{"formula": "SnHfO3", "sg": "R3m", "xc": "vdW-DF-C09", "remark": "doubtful: it includes the strain energy of another functional's geometry", "ΔE_f [eV atom⁻¹]": -2.83}
{"formula": "TiS", "sg": "P6_3/mmc", "xc": "SCAN+rVV10", "DOS within ~0.2 eV of E_F [states/eV per atom]": 0.569, "Fermi-surface average of v_F [10⁵ m/s]": 2.784}